Calculated properties

Task: estimate the HSE06 on r²SCAN geometries result for an O atom (bonded to 1 In and 2 Ga; 3.04 Å from the defect) at interstitial H (charge -1; as a hydroxyl; nearest metals Ga at 2.5 Å, Zn at 2.5 Å, In at 2.7 Å, Zn at 3.0 Å and In at 3.1 Å) in low-density amorphous InGaZnO4 (5.24 g/cm³) (remark: such values missed their lab check; a learned potential made the glass; it may ionize in a larger cell; metals trap two of the electrons, and in HSE06 such forms are almost never as stable as charge +1; includes a lasting rearrangement of the glass).
Answer: quadrupole coupling C_Q of ¹⁷O 5.66 MHz